Calculated properties

Within r2SCAN meta-GGA, NbNiSi [Pnma] is found to have an electrons per atom (filled shells, Nb 4d) of 4.4, a band centre from the Fermi level (filled shells, Nb 4d) of -2.75 eV, an electrons per atom (filled shells, Ni 3d) of 8.8, a band centre from the Fermi level (filled shells, Ni 3d) of -2.59 eV, an electrons per atom (filled shells, Si 3p) of 3.0 and a band centre from the Fermi level (filled shells, Si 3p) of -4.05 eV. Within r2SCAN+rVV10, Tl2SrPuS4 [P2/m, monoclinic] is found to have a field gradient Vzz (Sr) of 3.67 ×10²¹ V/m², a field gradient's asymmetry (Sr) of 0.71, a quadrupole coupling size (Sr) of 27.1 MHz and a highest NQR line (Sr) of 4.32 MHz.